Calculated properties

We ran r2SCAN + T-matrix and Boltzmann transport on Er on In's site in ZnInGaO4 in R3m (ordered model, neutral, 1e20 defects/cm³) (remark: this method missed its lab check; the real, disordered material conducts heat much less well) and found that its average phonon-defect scattering rate at 0.5 THz due to force-constant changes only is 0.0013 ns⁻¹, its average phonon-defect scattering rate at 1 THz due to force-constant changes only is 0.018 ns⁻¹, its average phonon-defect scattering rate at 1.5 THz due to force-constant changes only is 0.084 ns⁻¹, its average phonon-defect scattering rate at 2 THz due to force-constant changes only is 4.6 ns⁻¹, its average phonon-defect scattering rate at 3 THz due to force-constant changes only is 13 ns⁻¹ and its average phonon-defect scattering rate at 4 THz due to force-constant changes only is 12 ns⁻¹. We ran RPBE on r2SCAN geometries on one impact of a neutral 25 eV Ar atom on Si(100)-(2×1):Cl with one Cl per dimer Si atom (incident along the normal, on a line that passes 0.51 Å from Cl 1.9 Å above the top and 0.27 Å from Si at the top, slab at 0 K, at the moment of the greatest force on the projectile) (remark: not checked against measurements; one trajectory, not a mean) and found that its potential energy relative to the slab at rest and the projectile at infinity is 12.30 eV. When an ordered monolayer of the phosphonic acid C10H6F17O3P (R-PO(OH)2 → RPO3* + H2, R = 1H,1H,2H,2H-perfluorodecyl) on pristine (0001) facet of Ru (1-molecule cell, 2.27 molecules/nm²) is calculated with optB88-vdW on rev-vdW-DF2 geometries (remark: not checked against measurements; noisy by about 0.05 eV), the work function Φ of the uncoated substrate is 5.32 eV. We ran PBEsol ΔSCF on r2SCAN geometries on the (Zr_Si–F_i) defect complex in quartz (silicon(IV) oxide) in P3_221, No. 154 (charge -1, atom: Zr with 4 O at 1.97 to 2.02 Å and 1 F at 2.01 Å, part of the defect) (remark: such values missed their lab check, which had only other elements) and found that its Zr 3d XPS chemical shift vs. Zr on the Si site (q = 0) is -1.28 eV. We ran RPBE//r2SCAN+rVV10 on the reaction SiMe2(NMe2)2 → SiMe2(NMe2)* + NMe2* (dissociative adsorption) on m-HfO2(-111) (clean) (A = 1.31 nm² per surface cell) (remark: r2SCAN+rVV10 missed its lab check on barriers; the saddle may be that of another motion) and found that its activation barrier relative to the adsorbed state is 0.59 eV, its E_TS relative to separated reactants is 1.12 eV, its energy barrier of the reverse step is 0.26 eV and its overall kinetic barrier (largest cumulative energy climb between any state and a later one) is 1.12 eV.